HSE06 hybrid DFT run on rhombohedral Sc4IrPt2Zn (R-3m, No. 166), substitutional Zr impurity at the Sc site (8-fold site), 1 out of 16 finished: D(E) averaged from about 0.4 eV below to about 0.4 eV above EF = 0.391 states/eV per atom
r2SCAN meta-GGA run on monoclinic Pd5Cu2Sb (C2/m, No. 12), neutral Sb vacancy, simulation box of 32 atoms (remark: doubtful: the average over energy may be far from the value at the Fermi level itself, and can even change the other way) finished: D(E) averaged from about 0.4 eV below to about 0.4 eV above EF = 0.636 states/eV per atom
r²SCAN+SOC run on rhombohedral Ta2NiAl3 (R-3m, No. 166) finished: D(E) averaged from about 0.4 eV below to about 0.4 eV above EF = 0.524 states/eV per atom
r²SCAN+rVV10+SOC run on trigonal TaNb3V2C3 (P3m1, No. 156) finished: D(E) averaged from about 0.4 eV below to about 0.4 eV above EF = 0.449 states/eV per atom